RPBE//r2SCAN+rVV10 gives the reaction N2H4(g) + C2H5* → N2H3* + C2H6(g) (exchange with a surface group; the molecule's H atom bonds to the surface group's C atom, and the rest of the molecule stays on the surface) at a surface Ga atom on otherwise uncovered (10-10) surface of GaN (next to an H-covered N atom, in-plane cell area 1.32 nm²) (remark: not checked against measurements) an activation energy with respect to the adsorbed reactant of 1.82 eV, an ETS − E(separated reactants) of 0.61 eV and a backward barrier from the adsorbed products of 0.93 eV.

r2SCAN on r2SCAN+rVV10 geometries predicts that a C atom (bonded to H, N and 2 C; one of 2 alike) of intact adsorbed SiH3(NiPr2) on clean W(110) surface (at a coverage of 0.88/nm²) (remark: partly dissociated, with a bond stretched by over 18%; at best metastable, as a reacted form is lower; the hole is probably overscreened in this small cell; a charge-transfer final state, so the main line may lie higher) has a final-state partial charge on C from Bader analysis, including the charge of the core hole of -0.72 e and a Bader electron gain ΔN of the adsorbate in response to core ionization (overestimates the transferred charge) of 0.43.

ωB97M-V/SMD//B3LYP-D4 with no outer waters and a literature proton hydration energy gives [Hg(C5H7O2)(H2O)3]⁺(aq) ⇌ [Hg(C5H7O2)(OH)](aq) + 2 H2O + H⁺(aq) (ligand, in any protonation state: acetylacetonate) (remark: this method missed its lab check; the method's mean absolute error on like measurements is 4.1 log units) a pKa value at 25 °C of -2.5 and a standard reaction free energy ΔG° at 25 °C of -14.0 kJ/mol.

DFT-PBEsol predicts that HfO2:(Mg,W) in the polar Pca2₁ phase, on 6.25% and 6.25% of cation sites respectively (fully relaxed, one Hf28Mg2W2O64 SQS, uniform switching through the tetragonal P4_2/nmc structure) (remark: the same calculation in r2SCAN+rVV10 missed its lab check; the tetragonal structure is distorted; real films switch at far lower fields) has a homogeneous-switching coercive field from the path's steepest slope, forward of 15.6 MV/cm and an intrinsic coercive field for backward switching, from the steepest slope of the energy path of 17.2 MV/cm.